Ge5SSeTe3 (No. 8) ((001) biaxial strain, ε_∥ = +2%, ε_⊥ = 0) was studied in DFT-r2SCAN, where its frequency of the lowest Γ-point optical mode (negative values denote imaginary frequencies) equals 29.84 cm-1.
Sn3Pb3Si2 (P3m1) (+1% biaxial strain in the (0001) plane, other dimensions held) was studied in DFT-PBEsol, where its density of electronic states g(E) within roughly 0.2 eV on either side of the Fermi level equals 0.226 states/eV per atom, its E<sub>strained</sub> − E<sub>unstrained</sub> equals 1.807 meV atom⁻¹ and its average in-plane stress (tensile positive) equals 0.891 GPa.
YBaCuFeO5 (P4mm) (+2% uniaxial strain along [001]) was studied in DFT-HSE06 (remark: not the ground state; doubtful), where its calculated band gap E<sub>g</sub> equals 1.0 eV.
Within DFT-HSE06, Ga<sub>4</sub>SSe<sub>2</sub>Te<sub>3</sub> (Cm) is found to have a maximum zone-centre vibrational frequency of the computational cell of 340.7 cm-1.
FNa<sub>2</sub>RbTe (P4/mmm) was studied in SevenNet-0 (machine-learned potential), where its average volume per atom equals 26 Å³ per atom.
Mn5Al (P4/mmm) was studied in LAK (remark: doubtful: the run may have ended in a false, metastable or unconverged electronic or spin state), where its total magnetic moment per atom equals 2.9 μB per atom.
Within DFT-PBEsol, BeMg3S4 (I-42m) is found to have a frequency of the lowest Γ-point optical mode (negative values denote imaginary frequencies) of 127.7 cm-1.
CuNi<sub>4</sub>Ti (F-43m) (in the unit cell of ScNi<sub>4</sub>Cu) was studied in DFT-PBEsol (remark: without LO-TO splitting), where its top zone-centre optical mode equals 413 cm-1.
HfNi<sub>3</sub>Zn<sub>4</sub> (I4/mmm) (in the unit cell of HfTi<sub>3</sub>Zn<sub>4</sub>) was studied in DFT-r2SCAN (remark: without LO-TO splitting), where its top zone-centre optical mode equals 213 cm-1.
GaAl3As2PSb (Pm) (+0.5% biaxial strain in the (001) plane) was studied in DFT-HSE06, where its largest As–ligand distance in the first coordination shell equals 2.518 Å and its strain along the (001) plane normal equals -0.242 %.
AgNiPdSn<sub>2</sub> (P3m1) was studied in DFT-HSE06 (remark: without LO-TO splitting), where its top zone-centre optical mode equals 204 cm-1.
CaCo<sub>2</sub>GeSi (Fmm2) was studied in DFT-PBEsol, where its density of electronic states g(E) within roughly 0.4 eV on either side of the Fermi level equals 0.520 states/eV per atom.